Simulation summary

formula  space group  functional  compression modulus [GPa]
orthorhombic CuHfSi  Pnma, #62  r2SCAN  165
rhombohedral Hf3N5RbTi  R3m, #160  PBEsol  178
CsHfReN4  P-3  r²SCAN+rVV10  36
triclinic tristrontium tetraphosphate  P-1, #2  r2SCAN  62
Ba3Ni17Ga10  P-3m1  r2SCAN  107
BaLaPd2  P21/m  r2SCAN  50
tetragonal Al2Os2Si  I4mm, #107  r2SCAN  239
tetragonal AlCo6Ge  P4/mmm, #123  r2SCAN  196
monoclinic MgO6Y2Zr  P2_1/c, #14  r2SCAN  157
trigonal Ac4S4SeTe  P-3m1, #164  r²SCAN+rVV10  56
GaTi15O32  Cm  r²SCAN+U  191
tetragonal molybdenum tetrafluoride oxide  I4, #79  r²SCAN+rVV10  20
Lu3Y3MoAs2  P-62m  PBEsol  72
monoclinic AgCuMg4Rh2Sb4  Pc, #7  r²SCAN+rVV10  88
hexagonal B12In2Ti7  P-6m2, #187  r2SCAN  201
orthorhombic Sb4Sc5Te  Immm, #71  r²SCAN+rVV10  72